orthorhombic ZnNiRuO4 (Imma, No. 74), start: r²SCAN
functional: spin-polarised G0W0@r²SCAN
margin from the conduction edge up to the lowest empty d level by G0W0 from r2SCAN: 0.00 eV

rhombohedral NaCa3RuO6 (R-3c, No. 167), start: r²SCAN
functional: spin-polarised G0W0@r²SCAN
margin from the conduction edge up to the lowest empty d level by G0W0 from r2SCAN: 0.00 eV